DFT results

Within r2SCAN + T-matrix and Boltzmann transport, sulfur replacing nitrogen in β-Si3N4 (N 2c site on the threefold axis, +1 charge state, free-carrier scattering neglected, defect concentration 1 × 10²⁰ cm⁻³, directionally averaged) (remark: this method missed its lab check on dopants that give free carriers; the defect's scattering is probably a little low; this method makes the pure crystal's conductivity far too high) is found to have an added thermal resistivity at 300 K of 3.2 m K/kW.